First-principles data

Within r2SCAN+rVV10, the (10-1) surface of Ba4Si2Te5Se3 (space group P1) is found to have a surface energy per unit area of 0.38 J/m^2.
Within r2SCANh, Ca8BiIn15O32 (space group No. 166) (NSP calculation) is found to have a volume of 14.3 Å3/atom.
Within r²SCAN, the (100) face of SrPd2Bi2 (space group No. 11) (remark: on (100), S next to Pd and Sr, H to Pd) is found to have an E_ads(dissociated H2S, adjacent fragments, r2SCAN) of -1.28 eV.
The (001) face of Zr8C4N3 (space group No. 12) was studied in r²SCAN, where its surface energy per unit area equals 1.72 J/m^2.
Within r²SCAN, the (0001) face of Zr2GeTe (space group No. 194) is found to have an E_vac − E_F of 4.55 eV.
Within r2SCAN+rVV10, Sc5Bi4Se (space group No. 87) is found to have a rigidity modulus of 41 GPa and a modulus of elasticity in tension of 102 GPa.
Within r²SCAN, TiPt7 (space group Fm-3m) is found to have a ρ of 19.29 g/cm3, an energy above the convex hull of competing phases of 96 meV atom⁻¹, an E_coh of 5.99 eV/atom and a N(E_F) of 1.18 per eV per atom.
Si4TeSe3 (space group No. 31) was studied in r2SCAN+rVV10, where its ρ equals 4.45 g/cm3, its energy above the convex hull of competing phases equals 459 meV atom⁻¹ and its E_coh equals 3.57 eV/atom.
Within r²SCAN, La2MgSnO6 (space group P21/c) is found to have a net spin moment of 0.00 μB per atom.
Ca2Ti2O5Cl2 (space group I4/mmm) was studied in r2SCAN+rVV10, where its net spin moment equals 0.00 μB per atom.
CdBe4Te5 (space group No. 119) was studied in HSE, where its theoretical E_g^dir equals 2.52 eV and its theoretical band gap including spin-orbit coupling equals 2.25 eV.
The (021) face of Gd2Mo3O12 (space group No. 15) was studied in r2SCAN+U+rVV10, where its surface energy per unit area equals 0.76 J/m^2.
Within r2SCAN+rVV10, CuMgInTe3 (space group No. 21) is found to have a bulk elastic modulus of 47 GPa.
Measurements on Mg3V2O8 (Cmce) find an optical gap of 3.85 eV (fundamental absorption boundary, optical absorption). Mg3V2O8 (space group No. 64) was studied in r²SCAN, where its theoretical E_g^dir equals 3.72 eV.
Within HSE, AlGeSe3 (space group No. 162) is found to have a theoretical E_g of 2.08 eV.
Within r2SCAN+U ΔSCF, scaled to measurement, Na3La9O3(BO3)8 (space group No. 189) is found to have an estimated energy of the first Ce³⁺ 4f–5d absorption band of 3.20 eV.
Within the study of adsorption in BEEF-vdW (on RPBE's structures), the (150) face of Cu4SnGe (space group No. 63) is found to have a Bayesian error estimate for the COOH adsorption energy (BEEF-vdW) of 0.21 eV, a BEEF-vdW error estimate for the adsorption energy of COOH relative to that of HCOO of 0.16 eV and a Bayesian error estimate for the HCOO adsorption energy (BEEF-vdW) of 0.23 eV.
In the lab, PrMn2Ge2 (I4/mmm) shows a saturation moment per atom of 0.78 μB (ThCr2Si2 type, powder, 4.2 K, at 20 kOe, Faraday method). PrMn2Ge2 (space group I4/mmm) was studied in r²SCAN (remark: 4f moments left out), where its net spin moment equals 0.00 μB per atom.
The (111) face of KNaLaNbO5 (space group No. 129) was studied in r²SCAN, where its surface energy per unit area equals 0.69 J/m^2.
Nb4GaB (space group No. 124) was studied in r²SCAN, where its bulk elastic modulus equals 197 GPa.
Be15CoS16 (space group I-43m) was studied in HSE, where its theoretical E_g equals 3.32 eV.
Heusler ScPd2In was studied in r²SCAN, where its ρ equals 8.88 g/cm3, its energy above the convex hull of competing phases equals -49 meV atom⁻¹, its E_coh equals 4.54 eV/atom and its N(E_F) equals 0.48 per eV per atom.
The (0001) face of BaGeTeO6 (space group No. 149) was studied in r²SCAN, where its surface energy per unit area equals 0.94 J/m^2.
Within r2SCANh, Ca8ScIn15O32 (space group No. 166) is found to have a theoretical band gap including spin-orbit coupling of 3.51 eV, a ρ of 5.47 g/cm3 and an energy above the convex hull of competing phases of 21 meV atom⁻¹.
LaMnSi (space group No. 129) was studied in r²SCAN, where its formation enthalpy equals -0.61 eV/atom.
Within BEEF-vdW, on RPBE's structures, the (110) face of Au2ZrGa (space group No. 225) (slab: large) is found to have an E_ads(H) from BEEF-vdW of 0.13 eV.
monoclinic Bi2Te2O5(TeO3)2 was studied in r²SCAN, where its electron polaron level below the CBM equals 2.82 eV, its stabilization energy due to electron self-trapping equals 0.90 eV and its small electron polaron binding energy on a metal or metalloid site equals 0.90 eV.
Within r2SCAN+rVV10, InSi2Bi (space group No. 122) is found to have a volume of 28.8 Å3/atom.
La5C2I9 (space group P-1) was studied in HSE, where its theoretical E_g^dir equals 2.00 eV and its theoretical band gap including spin-orbit coupling equals 1.99 eV.
Within r²SCAN, the (10-11) surface of Nd2GaTe (space group R-3m) is found to have an E_vac − E_F of 2.88 eV.
Within r2SCAN+rVV10, the neutral Se vacancy (V_Se) in Sb4Se3S3 (space group No. 11) (Se-rich limit) is found to have a defect formation enthalpy ΔH_f of 1.77 eV.
The (110) face of HgBeTe2 (space group No. 122) was studied in HSE06, as a correction to r2SCAN+rVV10, where its HSE06 ionisation potential (IP) equals 5.46 eV and its EA (HSE06, most stable surface) equals 3.55 eV.